DFT results

PBEsol predicts that Ba2CuO3 (No. 71) (+0.75% biaxial strain in the (001) plane) (remark: without LO-TO splitting) has a highest Γ-point phonon frequency of 481 cm^-1.
PET-MAD-S 1.6 (machine-learned potential) gives kotulskite (PdTe) (P63/mmc) (+2.4% biaxial strain in the (10-10) plane) (remark: without LO-TO splitting) a highest Γ-point phonon frequency of 141 cm^-1.
r2SCAN predicts that Na2GeN2 (No. 139) (+1.5% biaxial strain in the (100) plane, other dimensions held) (remark: without LO-TO splitting) has a highest Γ-point phonon frequency of 963 cm^-1.
PET-MAD-S 1.6 (machine-learned potential) predicts that Pt2In2Sn (P-3m1) (remark: without LO-TO splitting) has a highest Γ-point phonon frequency of 153 cm^-1.
r2SCAN predicts that SrGe2Te3 (No. 164) (remark: without LO-TO splitting) has a highest Γ-point phonon frequency of 160 cm^-1.
rVV10 predicts that SrBi2O4 (No. 166) (+3% uniaxial strain along [11-20]) (remark: without LO-TO splitting) has a highest Γ-point phonon frequency of 638 cm^-1.
PBEsol gives Cu2GeSSe2 (No. 36) (-1.2% biaxial strain in the (010) plane) (remark: without LO-TO splitting) a highest Γ-point phonon frequency of 324 cm^-1.
optPBE-vdW predicts that SiCl3 (No. 148) (remark: without LO-TO splitting) has a highest Γ-point phonon frequency of 592 cm^-1.
r2SCAN predicts that MgGeP2 (No. 115) (-1.5% uniaxial strain along [100], other dimensions held) (remark: without LO-TO splitting) has a highest Γ-point phonon frequency of 400 cm^-1.
PET-MAD-S 1.6 (machine-learned potential) predicts that Fr2Na6Te3Se (No. 42) (remark: without LO-TO splitting) has a highest Γ-point phonon frequency of 201 cm^-1.
PBEsol gives MoPd4 (No. 87) (+1% biaxial strain in the (001) plane) (remark: without LO-TO splitting) a highest Γ-point phonon frequency of 216 cm^-1.
SevenNet-l3i5 (machine-learned potential) predicts that hexagonal Pd2Ge (No. 189) (+5.4% shear strain between [0001] and [11-20]) (remark: without LO-TO splitting) has a highest Γ-point phonon frequency of 225 cm^-1.